DFT results

Si(100)-(2×1), with one OH and one H on each dimer, and every OH on the same side of the row, band of the Hf-Cl stretch of Cl bonded to Hf (2 modes per cell) at the reacting site after the step O-H* + HfCl4 → O-HfCl3* + HCl, 1.2 nm² cell by r2SCAN+rVV10 (remark: the product may have lower forms) => harmonic wavenumber of the band's lowest mode 353 cm-1, harmonic wavenumber of the band's highest mode 372 cm-1, harmonic wavenumber (as seen by a field normal to the surface) 372 cm-1, harmonic wavenumber (as seen by a field parallel to the surface) 363 cm-1